Mn2FeTaO6 (No. 146)
functional: r²SCAN+U
ΔHf: -2.37 eV per atom

TiCr2Ni9 (No. 139)
functional: r²SCAN
ΔHf: -0.12 eV per atom

Mo2SbS2 (No. 11)
functional: r²SCAN
ΔHf: -0.61 eV per atom

BaFeF4 (Cmc21)
functional: r²SCAN+U
ΔHf: -3.38 eV per atom

BaNiH3 (P63/mmc)
functional: r²SCAN
ΔHf: -0.42 eV per atom

Ruddlesden-Popper Ba2ZrO4 (No. 139)
functional: HSE06
ΔHf: -3.20 eV per atom

ZnGeN2 (No. 122)
functional: r²SCAN
ΔHf: -0.32 eV per atom

ThWB4 (No. 65)
functional: r²SCAN
ΔHf: -0.56 eV per atom

Tl2Sr2O5 (No. 46)
functional: r²SCAN
ΔHf: -1.78 eV per atom

GaGeO3 (No. 162)
functional: r²SCAN
ΔHf: -1.82 eV per atom

MgCN2 (R-3m)
functional: r²SCAN
ΔHf: -0.75 eV per atom
experiment: formation enthalpy = -60.3 kcal/mol (298 K)

Cu3Nb2O8 (No. 2)
functional: HSE06
ΔHf: -1.81 eV per atom

RbLiMoO4 (P63)
functional: r²SCAN
ΔHf: -2.31 eV per atom

Sr3MnTiO7 (I4mm)
functional: r²SCAN
ΔHf: -3.05 eV per atom

MnIr5 (No. 12)
functional: r²SCAN
ΔHf: -0.15 eV per atom

K2Zn(SO4)2·6H2O Tutton salt
functional: r²SCAN+U+rVV10
ΔHf: -1.45 eV per atom